Computed values

[PBEsol ΔSCF on HSE06 geometries] Si(001) with an overlayer of SiO2 (model 4), Si atom (bonded to 4 O at 1.53 to 1.69 Å; 1.5 Å from the defect's centre; 8.0 Å into the amorphous SiO2 from the interface) at an O dangling bond (backed by one Si) (charge -1; 7.5 Å into the amorphous SiO2 from the interface) in a stack (remark: atoms' shifts narrowly missed their lab check; one small model of the interface; the frozen core made Si's shifts 12% too large in test molecules): Si 2p core-level shift relative to the same atom in the defect-free structure = -2.72 eV, Si 2p chemical shift due to initial-state effects, relative to the same atom in the defect-free system = -2.63 eV, core-hole screening contribution to the Si 2p shift with respect to the same atom in the absence of the defect = -0.09 eV
[r2SCAN ΔSCF] diamond cubic Si (Fd-3m), Al on Si's site next to Au on Si's site, charge -2, atom: Si with 3 Si at 2.32 to 2.36 Å and 1 Au at 2.36 Å, 2.4 Å from the defect (remark: such values missed their lab check; one k-point can split like atoms by about 0.3 eV; the frozen core may make Si's shifts 10 to 20% too large): ΔE_B(Si 2p) relative to the perfect crystal = -1.12 eV, initial-state term of ΔE_B(Si 2p) (defective minus perfect crystal) = -1.04 eV, screening contribution to the Si 2p binding-energy shift with respect to the pristine crystal = -0.08 eV
[r2SCAN ΔSCF on HSE06 geometries] nitrided SiO2 on the (0001) and (000-1) faces of 4H-SiC, Si atom (bonded to 1 H at 1.75 Å and 3 C at 1.82 to 1.86 Å; bonded to the added H; 6.0 Å into the 4H-SiC from the interface at the Si face (0001) of 4H-SiC) at interstitial H (charge +1; 4.5 Å into the 4H-SiC from the interface at the Si face (0001) of 4H-SiC) in a stack (remark: atoms' shifts narrowly missed their lab check; one small model of the interface; the frozen core made Si's shifts 12% too large in test molecules): Si 2p XPS chemical shift from the mean binding energy in the defect-free 4H-SiC interior = 1.11 eV